- NiBa2As2 (#63): r²SCAN formation energy from the elements -0.9 eV/atom
- AlBi2O5 (#4): r2SCAN+rVV10 formation energy from the elements -1.9 eV/atom
- TiAgF6 (#2): r²SCAN formation energy from the elements -2.8 eV/atom
- SrTiNb2N5 (P21/c): r²SCAN formation energy from the elements -1.4 eV/atom
- Nd2Tb4O10 (#12): r²SCAN formation energy from the elements -3.5 eV/atom
- FeYSr3N4 (#188): r²SCAN formation energy from the elements -0.7 eV/atom
- Nb2MgN4 (#122): r²SCAN formation energy from the elements -1.1 eV/atom
- InW2N5 (P42/mnm): r²SCAN formation energy from the elements 0.0 eV/atom